{"formula": "CsCl-type VTc(100) on cubic TaN(100)", "xc": "r2SCAN+rVV10", "work of separation [J/m²]": 5.68, "shortest distance across [Å]": 1.96, "contact potential [eV]": 0.874}
{"formula": "zinc-blende CdS", "xc": "HSE06", "complexity factor of the holes in HSE06": 2.2, "hole mass in HSE06, in the lightest direction [mₑ]": 0.97, "hole mass in HSE06, in the heaviest direction [mₑ]": 0.97, "least vertical distance from the holes' band to the next, near its edge, in HSE06 [eV]": 0.00, "assured complexity factor of the holes in HSE06": 2.2, "assured density-of-states mass of the holes in HSE06 [mₑ]": 1.62}